Calculated properties

Pd4Bi3 [I4/mmm], (101) surface, 7.0 Å film | r2SCAN | DOS within ~0.2 eV of E_F 0.451 states/eV per atom
Mg2B [C2/m], (100) surface, 10.8 Å film | LDA | DOS within ~0.2 eV of E_F 0.301 states/eV per atom
Au2SnSb2 [R-3m], (11-20) surface, 8.2 Å film | MS-B86bl (remark: doubtful) | DOS within ~0.2 eV of E_F 0.379 states/eV per atom
ZnSnBi2 [I-42d, No. 122] | r²SCAN+SOC | DOS within ~0.2 eV of E_F 0.110 states/eV per atom
LaCo2(11-20) slab [P6/mmm, No. 191], 9.7 Å film | HSE06 (remark: doubtful: the cells may be in different spin or electronic states, so their differences needn't come from the stated change) | DOS within ~0.2 eV of E_F 0.322 states/eV per atom | near-E_F spin polarization 15.62 % | highest spin magnetic moment among all atomic sites 1.965 Bohr magnetons
ErV2Ga4 [I4/mmm, No. 139] | r2SCAN | DOS within ~0.2 eV of E_F 0.762 states/eV per atom | near-E_F spin polarization -42.72 % | highest spin magnetic moment among all atomic sites 2.884 Bohr magnetons
Sc3Zr2Co2, film, in (001) orientation,, about 15 Å thick (on the ordered crystal's own axes) | HSE06 | DOS within ~0.2 eV of E_F 0.955 states/eV per atom
TiTaWAl, film, in (110) orientation,, about 12 Å thick | r2SCAN | DOS within ~0.2 eV of E_F 0.691 states/eV per atom
HfPt7 [I4/mmm], (100) surface, 3.9 Å film | r2SCAN | DOS within ~0.2 eV of E_F 1.137 states/eV per atom
Au8In [C2/m] | GAM (remark: doubtful) | DOS within ~0.2 eV of E_F 0.272 states/eV per atom
Zr2TiN2(010) slab [C2/m, No. 12], 6.9 Å film | WC | DOS within ~0.2 eV of E_F 0.588 states/eV per atom
Fe2Ni3Cu(110) slab [P4/mmm, No. 123], 10.5 Å film | r2SCAN | DOS within ~0.2 eV of E_F 0.732 states/eV per atom | near-E_F spin polarization -60.42 % | highest spin magnetic moment among all atomic sites 3.274 Bohr magnetons
TaNbCo2 [P21/m, No. 11] | vdW-DF2 | DOS within ~0.2 eV of E_F 0.655 states/eV per atom
CaScCu2Ge2(11-20) slab [P-3m1, No. 164], 6.3 Å film | r²SCAN+SOC | DOS within ~0.2 eV of E_F 0.662 states/eV per atom
ScPdSi, film, in (11-20) orientation,, about 11 Å thick (on the ordered crystal's own axes), with Au for the outermost Pd | PBEsol | DOS within ~0.2 eV of E_F 0.642 states/eV per atom
Be2Hf [P6/mmm], (11-20) surface, 5.6 Å film | LDA | DOS within ~0.2 eV of E_F 0.912 states/eV per atom
Ti3TaNb, film, in (110) orientation,, about 10 Å thick (on the ordered crystal's own axes) | r2SCAN | DOS within ~0.2 eV of E_F 1.506 states/eV per atom
Co3PtNi3(10-10) slab [P63/m, No. 176], 11.5 Å film | HSE06 | DOS within ~0.2 eV of E_F 0.236 states/eV per atom | near-E_F spin polarization -34.83 % | highest spin magnetic moment among all atomic sites 2.239 Bohr magnetons
Ti6CoS2 [P-62m, No. 189] | PBEsol | DOS within ~0.2 eV of E_F 0.658 states/eV per atom | arithmetic mean of the Voigt and Reuss shear moduli 90.34 GPa | VRH-averaged elastic modulus E 228.7 GPa | single-crystal elastic constant C11 281.9 GPa | single-crystal elastic constant C12 106.2 GPa | single-crystal elastic constant C13 107.2 GPa
AgSn2Bi [Cmcm], (001) surface, 12.8 Å film | HSE06 (remark: doubtful) | DOS within ~0.2 eV of E_F 0.461 states/eV per atom
NiAu2, film, in (001) orientation,, about 13 Å thick, with Ag for the outermost Au | r2SCAN | DOS within ~0.2 eV of E_F 0.585 states/eV per atom | near-E_F spin polarization -44.84 % | highest spin magnetic moment among all atomic sites 0.648 Bohr magnetons
CaRh2Si2 [I4/mmm], (100) surface, 6.1 Å film | r2SCAN (remark: doubtful) | DOS within ~0.2 eV of E_F 0.518 states/eV per atom
Zr4AgZn(110) slab [P4/mmm, No. 123], 9.2 Å film | HSE06 | DOS within ~0.2 eV of E_F 0.795 states/eV per atom
Au2Cu3In(10-10) slab [P-62m, No. 189], 8.5 Å film | PBEsol | DOS within ~0.2 eV of E_F 0.345 states/eV per atom
Au5Al, film, in (10-10) orientation,, about 13 Å thick ({11-20} on the underlying hexagonal axes) | HSE06 | DOS within ~0.2 eV of E_F 0.274 states/eV per atom
Nb2CrRu [P4/mmm], (110) surface, 4.4 Å film | PBEsol | DOS within ~0.2 eV of E_F 1.151 states/eV per atom | near-E_F spin polarization -11.09 % | highest spin magnetic moment among all atomic sites 1.150 Bohr magnetons
MoB (molybdenum monoboride), film, in (100) orientation,, about 8 Å thick, with Ta for the outermost Mo | PBEsol | DOS within ~0.2 eV of E_F 0.642 states/eV per atom
Ta3Ag2, film, in (110) orientation,, about 7 Å thick, with Au for the outermost Ag | r2SCAN (remark: doubtful) | DOS within ~0.2 eV of E_F 0.704 states/eV per atom
LaGaAl3 [I4mm], (100) surface, 6.4 Å film | HSE06 | DOS within ~0.2 eV of E_F 0.216 states/eV per atom
Mg2Pd4AuBi [R-3m], (11-20) surface, 11.3 Å film | r²SCAN+SOC | DOS within ~0.2 eV of E_F 0.427 states/eV per atom
CaMgAg5 [I-4m2, No. 119] | r2SCAN (remark: doubtful) | DOS within ~0.2 eV of E_F 0.375 states/eV per atom
NbWTe4 [Cm] | rev-vdW-DF2 | DOS within ~0.2 eV of E_F 0.548 states/eV per atom